Calculated properties

Calculations on H2 adsorbed on Si(100)-(2×1), with one H on each dimer atom, carrying the product of Si-H* + MoCp2H2 → Si-MoH2(C5H5)* + CpH (1.18 nm² cell) with transition-state theory on HSE06-D3(BJ)//r2SCAN+rVV10 (remark: not checked against measurements; the precursor's own reaction is doubtful) yield a log10 of the rate coefficient for molecular desorption in s⁻¹ at 150 °C of 11.5, a log10 of the rate coefficient for molecular desorption in s⁻¹ at 250 °C of 11.5, a log10 of the rate coefficient for molecular desorption in s⁻¹ at 350 °C of 11.4 and a log10 of the rate coefficient for molecular desorption in s⁻¹ at 450 °C of 11.3.